gas-phase oxidative addition of CH3CH2I to Ru(dmbd)(CO)2 to give Ru(C2H5)(dmbd)I(CO)2, dmbd: 2,3-dimethylbutadiene by ωB97X-D3(BJ) -> d(C–I) of the broken bond in the product 3.28 Å, C-I Mayer BO (cleaved bond, product) 0.00, product Ru-C bond length (bond formed by the reaction) 2.16 Å, Mayer bond order of the new Ru-C bond in the product 0.90, product Ru-I bond length (bond formed by the reaction) 2.74 Å, Mayer bond order of the new Ru-I bond in the product 0.78
first-order saddle point along the gas-phase oxidative-addition pathway from RhCl(CO) + CH3CH2I to Rh(C2H5)ClI(CO), singlet path by ωB97X-D3(BJ) -> bond-breaking C···I distance 2.40 Å, breaking-bond C-I MBO 0.69, forming Rh–C bond length 2.31 Å, Mayer bond order of the forming Rh-C bond 0.35, forming Rh–I bond length 2.60 Å, Mayer bond order of the forming Rh-I bond 0.65
encounter complex of CuCl and CH3CH2I en route to the oxidative-addition product Cu(C2H5)ClI in the gas phase, singlet by ωB97X-D3(BJ) -> r_C–I (bond cleaved in the reaction) 2.14 Å, Mayer bond order of the C–I bond broken in the reaction 0.99, Cu–C separation for the bond created by the reaction 3.38 Å, Cu-C Mayer bond order (bond formed by the reaction) 0.00, Cu–I separation for the bond created by the reaction 2.45 Å, Cu-I Mayer bond order (bond formed by the reaction) 0.65
gas-phase oxidative addition Ir(MeCp) + CH3CH2I → Ir(C2H5)(MeCp)I by ωB97X-D3(BJ) -> d(C–I) of the broken bond in the product 3.28 Å, C-I Mayer BO (cleaved bond, product) 0.02, product Ir-C bond length (bond formed by the reaction) 2.06 Å, Mayer bond order of the new Ir-C bond in the product 0.92, product Ir-I bond length (bond formed by the reaction) 2.57 Å, Mayer bond order of the new Ir-I bond in the product 0.92